DFT results

With ωB97M-V//r2SCAN+rVV10, we obtain for NF3 adsorbed on hydroxylated α-cristobalite SiO2(101) with 4.9 single Si–OH groups per nm² (coverage 0.61 per nm², intact) (remark: the same calculation in r2SCAN+rVV10 missed its lab check) an adsorption energy E_ads (negative = exothermic) of -0.24 eV.
With RPBE//rev-vdW-DF2, we obtain for RuCl4 adsorbed on Ru(0001) (remark: the same calculation in rev-vdW-DF2 missed its lab check) an E_ads (negative if bound) of -3.91 eV and a formation energy E_f with respect to solid ruthenium and gaseous HCl and H2 of -2.18 eV.
Calculations on HfCp(NMe2)3 adsorbed on Si(111), with one H on each top Si atom (coverage 0.87 per nm², intact) with ωB97M-V//r2SCAN+rVV10 (remark: not checked against measurements) yield an adsorption energy E_ads (negative = exothermic) of -0.70 eV.
Calculations on BF3 adsorbed on Ir(111), with a quarter layer of O in fcc hollows (2×2) (coverage 0.98 per nm², intact) with rev-vdW-DF2 (remark: not checked against measurements; a bond of the surface opens) yield an adsorption energy E_ads (negative = exothermic) of -0.27 eV.
With r2SCAN+rVV10//rev-vdW-DF2, we obtain for adsorbed CH3Br on Mo(110) (remark: the same calculation in rev-vdW-DF2 missed its lab check) an E_ads (negative if bound) of -1.03 eV and a formation energy taking CH4(g), HBr(g) and H2(g) as reference states of -0.18 eV.
With ωB97M-V//r2SCAN+rVV10, we obtain for H2S adsorbed on amorphous HfO2 with 6.7 F per nm² (coverage 0.84 per nm², intact) (remark: not checked against measurements; one small patch, and a learned potential made the glass; the surface is metastable, as it has a lower form) an adsorption energy E_ads (negative = exothermic) of -0.82 eV.
Calculations on Te(tBu)2 adsorbed on hydroxylated α-Al2O3(0001), with 15.3 bridging OH per nm² (coverage 0.73 per nm², intact) with r2SCAN+rVV10 (remark: not checked against measurements) yield an adsorption energy E_ads (negative = exothermic) of -0.84 eV.
Calculations on the SiH2Cl2 adsorption complex on clean W(110) (coverage 0.88 per nm², intact) with vdW-DF2 (remark: the same calculation in r2SCAN+rVV10 missed its lab check; at best metastable, as a reacted form is lower in r2SCAN+rVV10) yield an adsorption energy E_ads (negative = exothermic) of -1.51 eV.
With ωB97M-V//r2SCAN+rVV10, we obtain for GaEt3 adsorbed on β-Si3N4(0001) with 6.0 NH2 and 6.0 NH per nm² (coverage 0.67 per nm², intact) (remark: not checked against measurements) an adsorption energy E_ads (negative = exothermic) of -1.22 eV.
With ωB97M-V//r2SCAN+rVV10, we obtain for Ti(OiPr)4 adsorbed on bare AlN(10-10) (coverage 0.59 per nm², intact) (remark: not checked against measurements) an adsorption energy E_ads (negative = exothermic) of -5.81 eV.
With RPA@PBEsol//r2SCAN+rVV10, we obtain for AlMe2Cl adsorbed on Si0.5Ge0.5(100), with OH on each dimer's Si and H on its Ge, on alternate sides of the row (coverage 0.82 per nm², intact) (remark: not checked against measurements; one random arrangement of the alloy; counts from the monomer, though the vapour can be largely dimers) an adsorption energy E_ads (negative = exothermic) of -1.42 eV.
Calculations on SiCl4 on GaAs(110) with full OH coverage of the top Ga atoms and full H coverage of the top As atoms (one per atom) (coverage 0.74 per nm², intact) with ωB97M-V//r2SCAN+rVV10 (remark: not checked against measurements; the surface is metastable, as it has a lower form; at best metastable, as a reacted form is lower in r2SCAN+rVV10) yield an adsorption energy E_ads (negative = exothermic) of -0.65 eV.